Simulation summary

- gas-phase dissociation MnMe(CO)3 → MnMe(CO)2 + CO: r²SCAN-D4//ωB97X-D3(BJ) (remark: not checked against measurements; a ground state's spin is unsure) bond dissociation energy at 0 K 1.70 eV
- gas-phase dissociation Zr(MeCp)2Me(OMe) → Zr(MeCp)Me(OMe) + MeCp: ωB97M-V//ωB97X-D3(BJ) (remark: not checked against measurements) bond dissociation energy at 0 K 3.95 eV
- reaction MoO2S(g) → MoOS(g) + O(g): PBE0-D3(BJ)//ωB97X-D3(BJ) (remark: not checked against measurements) bond dissociation energy at 0 K 5.62 eV
- the gas-phase dissociation MeCH=NH → CH3CHN + H, parent molecule: ethanimine: ωB97M-V//ωB97X-D3(BJ) (remark: not checked against measurements) bond dissociation energy at 0 K 3.79 eV
- gas-phase dissociation MeNO2 → NO2 + CH3, parent molecule: nitromethane: PBE0-D3(BJ)//ωB97X-D3(BJ) (remark: not checked against measurements) bond dissociation energy at 0 K 2.46 eV
- the gas-phase dissociation BCl(NH2)2 → B(NH2)2 + Cl: ωB97M-V//ωB97X-D3(BJ) (remark: not checked against measurements) bond dissociation energy at 0 K 5.40 eV
- reaction InCl(OH)(g) → In(OH)(g) + Cl(g): B2GP-PLYP-D3(BJ)//ωB97X-D3(BJ) (remark: not checked against measurements) bond dissociation energy at 0 K 1.90 eV
- gas-phase dissociation SiH3(OPh) → SiH2(OPh) + H: ωB97M-V//ωB97X-D3(BJ) (remark: not checked against measurements) bond dissociation energy at 0 K 3.96 eV
- gas-phase dissociation GeMe2(NH2)2 → GeMe(NH2)2 + CH3: CCSD(T)//ωB97X-D3(BJ) (remark: not checked against measurements) bond dissociation energy at 0 K 3.39 eV
- reaction GeH2Br(g) → GeHBr(g) + H(g): r²SCAN-D4//ωB97X-D3(BJ) (remark: not checked against measurements) bond dissociation energy at 0 K 2.04 eV
- gas-phase dissociation CuCp2 → CuCp + Cp: ωB97M-V//ωB97X-D3(BJ) (remark: not checked against measurements) bond dissociation energy at 0 K 1.88 eV
- gas-phase dissociation SiH3(CH2Ph) → SiH2(CH2Ph) + H: ωB97M-V//ωB97X-D3(BJ) (remark: not checked against measurements) bond dissociation energy at 0 K 3.94 eV
- gas-phase dissociation Cu(acac)(PF3) → Cu(PF3) + acac, acac: acetylacetonato: ωB97M-V//ωB97X-D3(BJ) (remark: not checked against measurements) bond dissociation energy at 0 K 4.48 eV
- gas-phase dissociation AcOnBu → CH3C(O)OCH2 + nPr, parent molecule: butyl acetate: r²SCAN-D4//ωB97X-D3(BJ) (remark: not checked against measurements; a structure keeps a stray imaginary mode) bond dissociation energy at 0 K 3.35 eV
- the gas-phase dissociation BF2(OH) → BF2 + OH: ωB97M-V//ωB97X-D3(BJ) (remark: not checked against measurements) bond dissociation energy at 0 K 6.48 eV
- the gas-phase dissociation InF3(CO) → InF2(CO) + F: CCSD(T)//ωB97X-D3(BJ) (remark: not checked against measurements) bond dissociation energy at 0 K 4.70 eV
- gas-phase dissociation AlEtCl2 → AlCl2 + C2H5: B2GP-PLYP-D3(BJ)//ωB97X-D3(BJ) (remark: not checked against measurements) bond dissociation energy at 0 K 3.27 eV
- gas-phase dissociation TMDSO → (CH3)2SiHOSiH(CH2)CH3 + H, parent molecule: 1,1,3,3-tetramethyldisiloxane: CCSD(T)//ωB97X-D3(BJ) (remark: not checked against measurements) bond dissociation energy at 0 K 4.31 eV
- gas-phase dissociation SiH2(nBu) → SiH(nBu) + H: B2GP-PLYP-D3(BJ)//ωB97X-D3(BJ) (remark: not checked against measurements) bond dissociation energy at 0 K 2.88 eV
- reaction GaHI(g) → GaI(g) + H(g): ωB97M-V//ωB97X-D3(BJ) (remark: not checked against measurements) bond dissociation energy at 0 K 1.02 eV
- gas-phase dissociation ZnH(OEt) → Zn(OEt) + H: B2GP-PLYP-D3(BJ)//ωB97X-D3(BJ) (remark: not checked against measurements) bond dissociation energy at 0 K 3.36 eV
- the gas-phase dissociation GaF3(NHMe2) → GaF2(NHMe2) + F: r²SCAN-D4//ωB97X-D3(BJ) (remark: not checked against measurements) bond dissociation energy at 0 K 5.59 eV
- gas-phase dissociation 1-C4H8 → CH3CHCHCH2 + H, parent molecule: 1-butene: r²SCAN-D4//ωB97X-D3(BJ) (remark: not checked against measurements) bond dissociation energy at 0 K 3.24 eV
- RuF2(CO)2(g) dissociating to RuF2(CO)(g) and CO(g): ωB97M-V//ωB97X-D3(BJ) (remark: not checked against measurements; a ground state's spin is unsure) bond dissociation energy at 0 K 1.08 eV
- reaction IrCl3Br(g) → IrCl2Br(g) + Cl(g): ωB97M-V//ωB97X-D3(BJ) (remark: not checked against measurements; a ground state's spin is unsure) bond dissociation energy at 0 K 2.06 eV
- reaction CH2CN(g) → CHCN(g) + H(g), parent molecule: cyanomethyl radical: ωB97M-V//ωB97X-D3(BJ) (remark: not checked against measurements) bond dissociation energy at 0 K 4.40 eV
- MnI(CO)(g) dissociating to MnI(g) and CO(g): PBE0-D3(BJ)//ωB97X-D3(BJ) (remark: not checked against measurements) bond dissociation energy at 0 K 0.76 eV
- reaction IF7(g) → IF6(g) + F(g): B2GP-PLYP-D3(BJ)//ωB97X-D3(BJ) (remark: not checked against measurements) bond dissociation energy at 0 K 1.40 eV
- gas-phase dissociation LaCl2(NHMe) → LaCl(NHMe) + Cl: ωB97M-V//ωB97X-D3(BJ) (remark: not checked against measurements) bond dissociation energy at 0 K 5.50 eV
- the gas-phase dissociation Si(O)MeCl → SiMeCl + O: PBE0-D3(BJ)//ωB97X-D3(BJ) (remark: not checked against measurements) bond dissociation energy at 0 K 6.02 eV
- reaction ReH4(g) → ReH3(g) + H(g): PBE0-D3(BJ)//ωB97X-D3(BJ) (remark: not checked against measurements; a ground state's spin is unsure) bond dissociation energy at 0 K 2.69 eV
- the gas-phase dissociation GeH3(NiPr2) → GeH3 + NiPr2: PBE0-D3(BJ)//ωB97X-D3(BJ) (remark: not checked against measurements) bond dissociation energy at 0 K 2.79 eV